{"formula": "ZrNb₂CN₂", "sg": "#139", "case": "neutral Zr vacancy, 30-atom cell, from the pure elements", "xc": "PET-OMat-S (machine-learned potential)", "formation enthalpy [eV]": 4.08}
{"formula": "Zr4CrN5", "sg": "Immm", "case": "neutral Zr vacancy (site 1 of 2), 30-atom cell, from the pure elements", "xc": "DFT-r2SCAN", "remark": "doubtful: it includes the strain energy of another functional's geometry", "formation enthalpy [eV]": 2.31}
{"formula": "Ti3Sb", "sg": "Pm-3n", "case": "neutral Ti vacancy, 32-atom cell, Ti-rich", "xc": "PET-OMat-S (machine-learned potential)", "formation enthalpy [eV]": 1.25}
{"formula": "ordered Mg₀.₂₅Cd₀.₅Zn₀.₂₅Te", "sg": "#1", "case": "neutral antisite Cd on the Mg sublattice, 32-atom cell, from the pure elements", "xc": "DFT-PBE", "formation enthalpy [eV]": 0.81}
{"formula": "LiCl", "sg": "Immm", "case": "neutral Cl vacancy, under -2% of biaxial strain in the (110) plane, 32-atom cell, Li-rich", "xc": "DFT-PBEsol", "formation enthalpy [eV]": 0.82}
{"formula": "ordered Hf₀.₅Zr₀.₅SiO₄", "sg": "#119", "case": "neutral antisite Hf on the Si sublattice (site 2 of 2), 36-atom cell, from the pure elements", "xc": "LAK", "remark": "doubtful: it includes the strain energy of another functional's geometry", "formation enthalpy [eV]": 0.65}
{"formula": "TiSiC₂", "sg": "#186", "case": "neutral Ti vacancy, 32-atom cell, from the pure elements", "xc": "MACE-MPA-0 (machine-learned potential)", "formation enthalpy [eV]": 5.50}
{"formula": "NbMoS2Se2", "sg": "P3m1", "case": "neutral S-on-Mo antisite, 24-atom cell, from the pure elements", "xc": "PBE+D3(BJ)", "formation enthalpy [eV]": 5.40}
{"formula": "SnGa₄Se₇", "sg": "#7", "case": "neutral Ga vacancy (site 3 of 4), 24-atom cell, from the pure elements", "xc": "SCAN", "remark": "doubtful: it includes the strain energy of another functional's geometry", "formation enthalpy [eV]": 3.02}
{"formula": "Sc₅Al₂N₇", "sg": "#12", "case": "neutral N vacancy (site 2 of 4), 42-atom cell, from the pure elements", "xc": "MACE-MPA-0 (machine-learned potential)", "formation enthalpy [eV]": 2.89}
{"formula": "TaMnAl₁₀", "sg": "#149", "case": "neutral Al vacancy (site 4 of 5), 36-atom cell, from the pure elements", "xc": "SevenNet-0 (machine-learned potential)", "formation enthalpy [eV]": 0.79}
{"formula": "ordered CuIn₀.₅Al₀.₅O₂", "sg": "#166", "case": "neutral antisite Al on the In sublattice, 32-atom cell, from the pure elements", "xc": "MACE-MPA-0 (machine-learned potential)", "formation enthalpy [eV]": -3.96}